Simulation summary

1. CuAl2VN4 in I-42m: r²SCAN calculated VBM–CBM gap 1.1 eV
2. CoPdS2 in C2, monoclinic: r²SCAN average volume per atom 18 Å3/atom
3. AgHg2InTe4 in I-4, tetragonal: r2SCAN+rVV10 compression modulus 44 GPa
4. YSc3Te6 in Fdd2, orthorhombic: r2SCAN+rVV10 density ρ 5.33 g cm⁻³, crystal binding energy relative to isolated atoms 4.69 eV atom⁻¹
5. NiGaF5 in C2221, orthorhombic: r2SCAN+U average volume per atom 11 Å3/atom
6. BeWO3 in P21/c: r²SCAN formation energy -2.4 eV atom⁻¹
7. Fe5Co3Ni2 in R-3m, rhombohedral, (0001) facet: r²SCAN E_surf 2.5 J m⁻²
8. ordered Hf0.2Ti0.8Se2 in P-3m1, trigonal: r2SCAN+rVV10 average volume per atom 23 Å3/atom
9. Zn2SiO3Se in Pbcm, orthorhombic: r2SCAN+rVV10 average volume per atom 15 Å3/atom
10. ZrTiWS7 in Pm, monoclinic: r2SCAN+rVV10 density ρ 4.50 g cm⁻³, energy relative to the most stable decomposition products 111 meV atom⁻¹, crystal binding energy relative to isolated atoms 5.28 eV atom⁻¹, N(E_F) 0.06 per eV per atom
11. YNb3O6 in C2/m, monoclinic: r²SCAN density ρ 5.97 g cm⁻³, crystal binding energy relative to isolated atoms 6.86 eV atom⁻¹, N(E_F) 0.177 per eV per atom
12. RhVO4 (rhodium vanadate) in Pnc2, orthorhombic: SCAN average volume per atom 10 Å3/atom
13. Cr2AuC in P63/mmc, hexagonal: r²SCAN energy of the lowest non-ferromagnetic order relative to the ferromagnetic state -211 meV per magnetic atom
14. ZnHfS3 in Pnma, no spin: r2SCAN+rVV10 formation energy -1.3 eV atom⁻¹
15. NaIn4As3 in R-3m, rhombohedral: r2SCAN+rVV10 average volume per atom 28 Å3/atom
16. BeMnCrO4 in P21/c, monoclinic: r2SCAN+U average volume per atom 9 Å3/atom